Ga5N2As2Sb (R3m), Sn substituting for As (site 1 of 2), 1 in 8 by HSE (remark: doubtful: it includes the strain energy of another functional's geometry) → energy of substitution 2.0 eV
AlCl3, Pb substituting for Al in a sheet, 1 in 8 by GGA-PBEsol → energy of substitution 3.6 eV